Calculated properties

According to a mean-field microkinetic model on rev-vdW-DF2 (worse than guessing on published processes), thermal ALD of Ni2Al3 on Al-terminated Ni2Al3(10-11) from Ni(dmap)2, then AlCl3, then H2 (doses: 10 Pa for 2 s then 100 Pa for 10 s then 100 Pa for 10 s, with 5 s purges, dmap: 1-dimethylamino-2-propoxide) (remark: this model missed its lab check; growth from the precursor alone may be false; the precursor already loosens a ligand as it lands; the model has no sink for the precursor's carbon, so any that stays limits growth; saturation is unsure, as dense layers rebuild the surface; no growth of Ni2Al3, with solid C favoured; that may be false, as this functional puts deposition too far uphill; not yet steady) has a net Al growth per cycle (200 °C) of 0.00 atoms/nm² and a net Ni growth per cycle (200 °C) of 0.065 atoms/nm². According to a mean-field microkinetic model on r²SCAN+rVV10//rev-vdW-DF2 (worse than guessing on published processes), thermal ALD of CuAl2 on Al-terminated θ-CuAl2(001) from [Cu(Me-amd)]2, then AlH3(N(CH3)3) (doses: 10 Pa for 2 s then 100 Pa for 10 s, with 5 s purges, Me-amd: N,N'-dimethylacetamidinate) (remark: this model missed its lab check; growth from the precursor alone may be false; the precursor already loosens a ligand as it lands; the model has no sink for the precursor's carbon, so any that stays limits growth; saturation is unsure, as dense layers rebuild the surface; the cycles deposit an excess of the co-reactant's metal, off the film's composition, with solid AlN favoured; the amount may depend on the film's assumed reach; the co-reactant alone keeps depositing its own metal) has a net Al growth per cycle (100 °C) of 220 atoms/nm² and a net Cu growth per cycle (100 °C) of 8.5 atoms/nm². According to a mean-field microkinetic model on optB88-vdW//rev-vdW-DF2 (worse than guessing on published processes), thermal ALD of CoAl on Al/Co-terminated CoAl(110) from CoCp2, then AlH(CH3)2 (doses: 10 Pa for 2 s then 100 Pa for 10 s, with 5 s purges) (remark: this model missed its lab check; the model has no sink for the precursor's carbon, so any that stays limits growth; no growth of CoAl, with solid C favoured; that may be false, as this functional puts deposition too far uphill; not yet steady) has a net Al growth per cycle (300 °C) of 0.015 atoms/nm². At the level of a mean-field microkinetic model on rev-vdW-DF2 (worse than guessing on published processes), thermal ALD of CuAl on Al/Cu-terminated η2-CuAl(001) (axes b < c < a) from Cu(hfac)2, then Al(C2H5)3 (doses: 10 Pa for 2 s then 100 Pa for 10 s, with 5 s purges, hfac: hexafluoroacetylacetonate) (remark: this model missed its lab check; the precursor already loosens a ligand as it lands; the model has no sink for the precursor's carbon, so any that stays limits growth; saturation is unsure, as dense layers rebuild the surface; no growth of CuAl, with solid Al2O3 favoured; that may be false, as this functional puts deposition too far uphill; the co-reactant alone keeps depositing its own metal) shows a net Al growth per cycle (200 °C) of 0.00 atoms/nm², a net Cu growth per cycle (200 °C) of 0.00 atoms/nm², a net Al growth per cycle (300 °C) of 0.00 atoms/nm², a net Cu growth per cycle (300 °C) of 0.00 atoms/nm², a net Al growth per cycle (400 °C) of 0.00 atoms/nm² and a net Cu growth per cycle (400 °C) of 0.00 atoms/nm².